First-principles data

formula, space group, functional, theoretical density [g/cm^3], energy relative to competing phases [meV/atom], cohesive energy Ec [eV/atom]
SrCuBS4, P42/mnm, DFT-r2SCAN, 3.02, 55, 4.33